Compound; Space group; Case; Method; Remark; Result
interstitial H in amorphous Ga-Zn oxide (Ga:Zn = 2:1); -; charge -1, with H bonded to Zn at 1.67 Å, Zn at 1.72 Å, and 2.63 Å from the nearest O; r²SCAN; "a learned potential made the glass; this method's wavenumbers just missed their lab check"; "ω_max of H (harmonic) 1570 cm^-1; Bader charge of H -0.45 e"
gaseous SeEtF; -; name: ethylfluoroselenium; ωB97M-V//ωB97X-D3(BJ); not checked against measurements; "vertical IE 8.92 eV; IE_ad 8.81 eV; adiabatic EA 0.86 eV; vertical electron detachment energy of the anion 2.47 eV"
noncrystalline SiO2 surface with 4.1 OH per 100 Å²; -; "etch step (*O)SiF3 + PF3(g) → *OPF2 + SiF4(g) (PF3 breaking the last Si-O back bond; once the site has reacted with 2 HF), Si center with bond distances of 1.56, 1.57 and 1.57 Å to F and 1.60 Å to O before reaction, 1.60 Å bond cleaved, 1.45 nm² simulation cell"; HSE06-D3(BJ)//r2SCAN+rVV10 with a CCSD(T) cluster correction; "not checked against measurements; a better way to the gas may need less; one patch of a glass that a learned potential made; one site of one small amorphous model; the surface is metastable, as it has a lower form"; desorption energy of the gas-phase product 0.24 eV
bare Ru(0001) surface; -; "reaction CoCp(CO)2 → Co(C5H5)(CO)* + CO* (CoCp(CO)2 = dicarbonyl(cyclopentadienyl)cobalt) at a full inhibitor layer of acetylacetone (enol) (bound by Hacac → C5H7O2* + ½ H2; 2.5 per nm²), less one molecule per cell,, at a gas pressure of 10 Pa, in a 1.57 nm² simulation cell"; transition-state theory on r2SCAN+rVV10; "not checked against measurements; from a constrained structure, not a true saddle; with estimated vibrations"; "log10 of the site-normalised net rate (s⁻¹) at 150 °C, parallel reactions not considered 4.3; log10 of the site-normalised net rate (s⁻¹) at 250 °C, parallel reactions not considered 4.2; log10 of the site-normalised net rate (s⁻¹) at 350 °C, parallel reactions not considered 4.2"
pristine Mo(110); -; "Si atom (in Cl3Si; bonded to 3 Cl, and to 2 Mo of the surface) of the adsorbed product of the step SiCl4 → SiCl3* + Cl*, surface concentration Γ = 0.89 nm⁻²"; PBEsol ΔSCF on r2SCAN+rVV10 geometries; "its lab check passed, but had no case like this; the product may have lower forms"; Si 2p3/2 binding energy (referenced to the Fermi level, calibrated to one measured line) 101.17 eV
HfO2; Pca21; B migration by the interstitial mechanism, path: the lowest for long-range travel along one line, charge +3; r²SCAN; "a rival form or path lies close; not checked against measurements"; "activation volume for migration (positive when the barrier increases with pressure) -1.0 Å3; strain derivative of the migration barrier for biaxial strain in the (001) plane (tensile positive) -5 meV/%; strain sensitivity of the diffusion (migration) barrier, ∂E_m/∂ε, uniaxial stress along [100], tension positive -1 meV/%"
hydrolysis of Si(OSiH3)2F–OSiH3 (a cluster mimicking SiO2) at the Si–O bond promoted by HF(aq); -; 3 extra explicit H2O, [etchant] = 1 M, associative alternative to the lowest pathway found; r2SCAN-D4/SMD//B3LYP-D4; this method missed its lab check; Δ‡G at 25 °C (greatest increase from the reactants or any preceding local minimum) 62.9 kJ/mol
initially bare Cu(110), after adsorbing 8.4 S per nm²; -; 0.72 nm² cell; r2SCAN+rVV10; "a rebuilt layer, which a real surface needn't reach; this method missed its lab check on level shifts"; "φ 5.33 eV; Φ(modified) − Φ(unmodified) 0.78 eV"
β-Si3N4; P63/m; Zn on Si's site, net spin 1 μB at charge +1 and 2 μB at charge 0; HISS + one-dimensional multiphonon theory with HSE06 coupling; "the spin is unsure; a lower electronic state was found; one vibration describes it poorly; the carrier changes its orbital on the way; from an extrapolated curve; such values missed their lab check badly, and real capture can be far faster"; hole capture cross-section σ_p at 300 K via direct multiphonon emission, defect charge q = 0 before capture 4.1e-24 cm²
gas-phase ligand exchange SiCl4 + Al(N(CH3)2)3 → SiCl3N(CH3)2 + Al(N(CH3)2)2Cl; -; -; PBE0-D3(BJ)//ωB97X-D3(BJ); not checked against measurements; ΔH‡ (298 K, singlet path, vs. separated reactants) 7.1 kJ/mol
dipolar dissociation (DD) channel e⁻ + CCl2I → I⁻ + [CCl2]⁺ + e⁻ (gas phase); -; -; r2SCAN-D4//ωB97X-D3(BJ); not checked against measurements; thermochemical threshold at 0 K 7.72 eV
the reaction Ti(NH3)Br2* → Ti(NH2)Br2* + H* on N/Ti-terminated TiN(100); -; -; RPBE//rev-vdW-DF2; -; barrier height from the adsorbed reactant to the transition state 0.84 eV